First-principles data

Within HSE06 (partly with r²SCAN force constants) + T-matrix and Boltzmann transport, the point defect Gd(In) in indium phosphide (charge state 0, defect concentration 1×10²⁰ cm⁻³, T = 300 K, within the RTA) (remark: the same calculation in r2SCAN missed its lab check) is found to have an upper cutoff frequency for 50% of the cumulative phonon thermal conductivity of 1.3 THz and a phonon mean free path at 50% cumulative thermal conductivity of 240 nm.
Within r²SCAN+rVV10, m-phase ZrO2 (P21/c), uncompensated V_O site fraction 6.25% (Zr32O60 periodic cell, no epitaxial constraint, relaxed lattice) (remark: not checked against measurements) is found to have a relative energy with respect to the ferroelectric Pca2_1 phase of -23.0 meV per formula unit.
Within r2SCAN meta-GGA, a Ga atom (with a share of the trapped electrons; neighbours O at 1.88, 1.92 and 1.93 Å; nearest metal Zn at 2.35 Å; 3.33 Å from the defect) at interstitial H (charge -1; as a hydroxyl; nearest metals Ga at 2.4 Å, Zn at 2.4 Å, Ga at 2.7 Å, Ga at 2.9 Å and Ga at 2.9 Å) in gallium zinc oxide (amorphous, 2 Ga per 1 Zn) (remark: such values missed their lab check; a learned potential made the glass; metals trap two of the electrons, and in HSE06 such forms are almost never as stable as charge +1; includes a lasting rearrangement of the glass) is found to have a quadrupole interaction constant C_Q of the ⁷¹Ga nucleus of -28.2 MHz and an EFG tensor asymmetry of 0.20.
Within DD-r²SCAN, Tc on C's site in C (Fd-3m) (in its lowest form at each charge) is found to have a lowest principal value of the force dipole tensor at defect charge q = 0 (positive when it dilates the crystal) of 36.7 eV, a second-largest principal component of the elastic dipole tensor for charge state 0 (positive if the defect expands the lattice) of 36.7 eV and a largest principal value of the elastic dipole tensor in charge state 0 (positive for lattice expansion) of 42.8 eV.
gas-phase dissociative attachment (e + AlCl2(NSi2H6) → NSi2H6⁻ + AlCl2) was studied in r²SCAN-D4//ωB97X-D3(BJ) (remark: not checked against measurements), where its thermodynamic threshold (T = 0 K) equals 1.62 eV.
PH2 adsorbed on Ni/Si-terminated NiSi(010) (axes b < a < c) was studied in rev-vdW-DF2, where its shortest P–Ni bond length between adsorbate and surface equals 2.25 angstrom, its shortest P–Si bond length between adsorbate and surface equals 2.33 angstrom and its intramolecular P–H bond length of the adsorbed species equals 1.43 angstrom.
Within r²SCAN-D4//ωB97X-D3(BJ), the bimolecular gas-phase exchange WOF4 + AlCl3 → WOClF3 + AlCl2F (remark: not checked against measurements) is found to have a H(products) − H(reactants) at 298 K of 2.2 kJ/mol.
An O atom (bonded to 2 In and 1 Ga; to 2 In, 1 Ga and 1 Zn without the defect; 2.44 Å from the defect) at interstitial H (charge +1; as a hydroxyl; nearest metals In at 2.4 Å, In at 2.5 Å, In at 2.6 Å, Ga at 3.1 Å and In at 3.1 Å) in amorphous In-Ga-Zn-O (In:Ga:Zn = 3:1:1) was studied in HSE06 on r²SCAN geometries (remark: such values missed their lab check; a learned potential made the glass), where its ¹⁷O quadrupole coupling C_Q (eQV_zz/h) equals 3.58 MHz.
Within GGA-PBEsol, interstitial H at the Σ3 (112)[1-10] symmetric tilt grain boundary in L12 Al3Sc (solute concentration per unit boundary area: 0.61 nm⁻²) (remark: not checked against measurements) is found to have an energy of segregation from the same kind of site in bulk Al3Sc to the most stable site (negative if bound) of -0.69 eV.
A Ga atom (bonded to 4 O; 2.84 Å from the defect) at interstitial H (charge -1; as a hydroxyl; nearest metals Ga at 2.4 Å, Zn at 2.5 Å, Zn at 2.6 Å, Ga at 2.8 Å and Ga at 3.0 Å) in amorphous In-Ga-Zn-O (In:Ga:Zn = 1:1:4) was studied in r2SCAN meta-GGA (remark: such values missed their lab check; a learned potential made the glass; it may ionize in a larger cell; metals trap two of the electrons, and in HSE06 such forms are almost never as stable as charge +1), where its quadrupole interaction constant C_Q of the ⁷¹Ga nucleus equals -11.6 MHz and its EFG tensor asymmetry equals 0.08.
the gas-phase dissociative ionization e⁻ + RuCp(allyl) → Ru(allyl) + Cp⁺ + 2 e⁻ was studied in r²SCAN-D4//ωB97X-D3(BJ) (remark: not checked against measurements), where its thermodynamic threshold (T = 0 K) equals 12.52 eV.
Within RPBE, one adsorbed Al atom on the bare (110) surface of RuAl (remark: the same calculation in r2SCAN+rVV10 missed its lab check on barriers) is found to have a minimum activation energy for surface diffusion by hopping of 0.719 eV and a hopping barrier in the direction with the second-lowest diffusion barrier of 0.899 eV.
AlH3(N(CH3)3) adsorbed on Al/Ni-terminated NiAl(110) was studied in rev-vdW-DF2, where its ΔZPE of adsorption equals 0.03 eV, its net charge of the adsorbed species by Bader analysis equals 0.38 e, its work-function difference between the surface with and without the adsorbate, one adsorbate per 0.94 nm² equals -1.72 eV and its top harmonic vibrational frequency of the adsorbed species equals 3044 cm⁻¹.
Random vacancies on the N sublattice of cubic titanium nitride (No. 225) (N-site fraction 24%, overall site fraction 12.0/100) was studied in r²SCAN on PBEsol geometries, where its density of states at the Fermi level equals 0.47 states/(eV atom).
Within ωB97M-V//ωB97X-D3(BJ), gaseous SiF2(OPh) (name: difluoro(phenoxo)silicon) (remark: not checked against measurements) is found to have an adiabatic EA of 2.56 eV.
Within ωB97M-V without VV10//ωB97X-D3(BJ), gaseous SiMeF3 (name: trifluoro(methyl)silane) (remark: not checked against measurements) is found to have an isotropic static electronic polarizability of 5.30 Å^3.